Calculated properties

BP (F-43m) at 6.25% C occupancy of the B site (2.7×10²¹ C atoms per cm³) (periodic neutral impurities, r2SCAN lattice of the undoped host) was studied in r²SCAN (remark: not checked against measurements), where its SOC-induced change in EF − E_CBM (undoped host, rigid-band approximation, same electron concentration) equals 0.000 eV. Within r²SCAN, P63mc 4H-SiC with 1.56% substitution of C by Bi (7.6×10²⁰ cm⁻³) (periodic array of neutral dopants, hexagonal site next to 4 Si, undoped r2SCAN lattice, site symmetry 3m) (remark: not checked against measurements; another form is close in energy, and other methods may prefer it) is found to have a SOC-induced change in EF − E_CBM (undoped host, rigid-band approximation, same electron concentration) of 0.000 eV. bulk GaP (F-43m) in which 1.56% of the gallium sites are occupied by tin (impurity density 3.9×10²⁰ cm⁻³) (periodic neutral impurities, r2SCAN lattice of the undoped host) was studied in r²SCAN (remark: not checked against measurements), where its SOC-induced change in EF − E_CBM (undoped host, rigid-band approximation, same electron concentration) equals 0.000 eV. Within r2SCAN on r2SCAN+rVV10 geometries, γ-InSe (R3m) with 6.25 % of the Se atoms substituted by P, i.e. 1.1×10²¹ P per cm³ (bulk layered crystal, periodic array of neutral dopants, site beside 3 In (in its layer's lower half, along z), at the undoped r2SCAN+rVV10 lattice, site symmetry 3m) (remark: not checked against measurements; another form is close in energy, and other methods may prefer it) is found to have a Δ(EV − EF) due to SOC for the undoped host with rigid bands at the same hole concentration p of 0.014 eV.